Calculated properties

## AlN(0001) with 0.75 F per top-layer Al atom, surface Al atom (bonded to 3 N, and to O of the adsorbate; 1.8 Å below the adsorbate-free surface's top heavy atom; Al-N 1.88 to 1.89 Å, Al-adsorbate O 1.77 Å) beside intact adsorbed acetylacetone (enol), coverage 1.00 per nm²
r2SCAN on r2SCAN+rVV10 geometries results
remark: the slab has an unscreened polarization field; a bond of the surface opens
ground-state Bader charge of Al: 2.43 e
Bader charge on Al in the core-hole state, including the charge of the hole: 2.77 e